First-principles data

optPBE-vdW predicts that neutral antisite Yb on the Zn sublattice (site 1 of 3) in YbZn₁₁ in #141 (simulation box of 24 atoms) has a DOS near EF (about ±0.4 eV) of 0.218 states/eV per atom.

r²SCAN predicts that a (11-20) slab of La₂PdCuO₆ (about 8 Å thick, with sulfur in place of the outermost oxygen) (remark: doubtful: a missing or small moment may come from starting with too little spin, or none) has a DOS near EF (about ±0.2 eV) of 0.235 states/eV per atom.

PBEsol predicts that MgAu8Ga2 in C2/m has a bulk modulus of 136 GPa.

PBEsol gives the (010) surface of Au2Sn2Sb in Cmc21 (12.6 Å film) a workfunction of 4.45 eV.

HSE06 gives the (100) surface of SrBe2PAs in I4mm (7.4 Å film) (remark: doubtful: the cells may differ in a second way, such as a distortion that only some of them made, so their differences needn't come from the stated change) a CBM depth below vacuum of 3.39 eV.

HSE06 gives a Bi-on-Sn substitution (site 6 of 7) in Sn₇Si₉ in #25 (substituted fraction x = 1/14) a calculated highest occupied to lowest unoccupied eigenvalue gap of 0.000 eV.

LDA gives the (11-20) surface of Np2NSb in R-3m (6.7 Å film) a net magnetization of 1.91 Bohr magnetons per atom.

PBEsol predicts that the (010) face of Fe₂Zr₃Si₄ in #12 (5.8 Å thick film) has a DOS near EF (about ±0.2 eV) of 0.821 states/eV per atom, a spin polarization near EF of -4.69 % and a highest spin moment of any atom of 1.553 μ_B.

vdW-DF-cx predicts that a Pt-on-Al substitution in chalcopyrite CuAlS₂ (substituted fraction x = 1/8) (remark: doubtful: the moment doesn't fit the electron count, so bands are partly filled on this k-mesh) has a total magnetization of the cell of 1.548 μ_B and a highest spin moment of any atom of 0.495 μ_B.

HSE06 predicts that a (100) slab of NbMo₂Al₈ (~14 Å thick, indexed on the ordered crystal's axes, outermost Al replaced by Cu) has a DOS near EF (about ±0.2 eV) of 0.274 states/eV per atom.

SevenNet-0 (machine-learned potential) gives Na4SeS3 in P3m1 a transverse sound velocity vt of the polycrystalline aggregate of 2.069 km s⁻¹ and a θD^el of 239.9 K.

vdW-DF3-opt1 predicts that a Nb-on-Mo substitution (next to 4 Mo, 2 Ta and 2 W) in Ta₂W₃Mo₃ in #25 (substituted fraction x = 1/12) (remark: doubtful: it includes the strain energy of another functional's geometry) has an energy of substitution of -0.09 eV.